First-principles data

Mg2SeS (space group Fmm2, no. 42) by LAK → mean atomic volume 30.5 Å³ per atom
carlfriesite (CaTe3O8), substitutional selenium on the oxygen site (site 2 of 4), 1 of 16 replaced by MACE-MPA-0 (machine-learned potential) → substitutional energy 3.38 eV
Hf-Mn-Fe compound Hf4MnFe3 (space group P4/mmm, no. 123), neutral missing hafnium atom (next to 4 Fe and 4 Mn), supercell size: 32 atoms by PBEsol+DMFT → largest persistent d-electron local moment in the paramagnet 1.507 Bohr magnetons, largest instantaneous d-shell moment m_inst 2.355 Bohr magnetons
Ca6YSe8 (calcium yttrium selenide) (space group I4/mmm, no. 139), substitutional tantalum on the calcium site, 1 of 12 replaced by mBEEF → density of states N(E) averaged over approximately E_F ± 0.4 eV 0.252 states/eV per atom
Ir-Zn compound Ir3Zn7 (space group C2/m, no. 12), (100)-oriented surface, 20.0-Å-thick slab by BEEF-vdW → density of states N(E) averaged over approximately E_F ± 0.2 eV 0.332 states/eV per atom
NaYP2S6 (space group P-1, no. 2), neutral missing yttrium atom, supercell size: 40 atoms by DD-r2SCANH → calculated largest gap near E_F 1.962 eV, calculated occupied-unoccupied gap 0.790 eV, total spin moment m_s of the cell 1 Bohr magnetons, largest atomic spin magnetic moment 0.316 Bohr magnetons
Fe-Co-Al compound FeCo5Al6 (space group Cmmm, no. 65), neutral boron at an interstitial site, supercell size: 36 atoms by r2SCAN+rVV10 → density of states N(E) averaged over approximately E_F ± 0.4 eV 0.296 states/eV per atom
TiIr2Co3Al2 (space group P-4m2), neutral Co vacancy (14-fold site), 32-atom cell by r2SCAN+rVV10 → density of states N(E) averaged over approximately E_F ± 0.4 eV 0.428 states/eV per atom, DOS spin polarization near E_F -17.42 %, total spin moment m_s of the cell 16.98 Bohr magnetons, largest atomic spin magnetic moment 2.229 Bohr magnetons
Sr-Mg-In compound SrMg5In2 (space group Immm, no. 71) by PBEsol (remark: doubtful: it relaxed to a cell whose proportions differ from the given one's by over 8%) → minimum optical phonon frequency ω_min at the Γ point (imaginary modes negative) 62.62 cm⁻¹
Mo-Rh-Pb compound Mo12Rh3Pb (space group Fm-3, no. 202) by r2SCAN → ρ_calc 11.00 g cm⁻³, mean nearest-neighbor separation 2.542 Å, a-axis lattice constant 10.02 Å, average bond length from Rh to its 12 closest atoms 2.781 Å, average bond length from Pb to its 12 closest atoms 2.867 Å
Ir2B3 (space group P63/mmc), (10-10) surface, 10.7 Å film by HSE06 (remark: doubtful: it includes the strain energy of another functional's geometry) → surface energy per unit area 1.80 J m⁻²
Ba-Ca-Ag compound Ba2Ca3Ag2 (space group C2/m, no. 12), (110)-oriented surface, 8.4-Å-thick slab by PBEsol → work function Φ 2.62 eV
YNiGa (space group Pnma), neutral Ga vacancy, 24-atom cell, from the pure elements by HSE06 (remark: doubtful: it includes the strain energy of another functional's geometry) → ΔE_f 2.27 eV
Ba-Ag-Bi compound BaAgBi (space group P4/nmm, no. 129), (100)-oriented surface, 12.4-Å-thick slab by HSE06 → calculated band-gap energy 0.29 eV
NbW3S5Se3 (space group P3m1, no. 156), neutral missing tungsten atom (site 3 of 3), 36-atom supercell, referenced to the pure elements by r2SCAN+D3(BJ) → ΔE_f 5.52 eV
Mg-La-Sn compound MgLa2Sn8 (space group P4/mmm, no. 123), neutral hydrogen at an interstitial site, supercell size: 33 atoms by HSE06 → density of states N(E) averaged over approximately E_F ± 0.4 eV 0.437 states/eV per atom